compound & functional & remark & energy of the broken-symmetry singlet relative to the quintet [kJ/mol] \\
\hline
gaseous [MoF4]2 & ωB97M-V//PBE0-D3(BJ) & a ground state's spin is unsure & 0.9 \\
gaseous [MoI4]2 & ωB97M-V//PBE0-D3(BJ) & a ground state's spin is unsure & 0.9 \\
gaseous [MoCl4]2 & PBE0-D3(BJ) & a ground state's spin is unsure & 2.0 \\